Pca2_1 ZrO$_{2}$(111) ferroelectric capacitor with N-terminated VN(111) electrodes under short-circuit boundary conditions, 6-cation-layer film, NaCl-type VN coherently strained to it, single domain, atomically abrupt interfaces, cubic fluorite as the polarization reference by HSE06 band edges on the r2SCAN+rVV10 line-up (remark: this method missed its lab check; the electrode is strained by up to 6.5%; an electrode reconstructed) → electron barrier (interface that the polarization points away from) 1.53 eV, electron barrier (interface that the polarization points toward) 1.89 eV, hole barrier (interface that the polarization points away from) 4.01 eV, hole barrier (interface that the polarization points toward) 3.65 eV
clean monoclinic WO$_{3}$(001) surface, etch step HCl(g) → Cl (on 1 W) + H (on 1 O) (HCl splitting its H-Cl bond, starting over W and O), surface unit cell of 1.08 nm² by transition-state theory on RPBE//r2SCAN+rVV10 (remark: not checked against measurements) → log10 of the rate of crossing the barrier in s⁻¹ (from the gas at 1 Torr, per free site, 600 °C) 0.8
single Li atom on freestanding pristine monolayer SnS$_{2}$ in the 1T phase by HSE06+rVV10 on r2SCAN+rVV10 geometries (remark: not checked against measurements) → barrier to pass through the sheet from where it lands 2.92 eV
In substituting for one Al atom in the top layer of Al/Ni-terminated NiAl(110) by rev-vdW-DF2 → height of In above the clean surface's top atoms 0.45 Å, displacement of In from the lattice site 0.45 Å, distance from In to the nearest Ni 2.63 Å, distance from In to the nearest Al 2.95 Å, Bader charge of In 0.24 e, largest displacement of a host atom 0.07 Å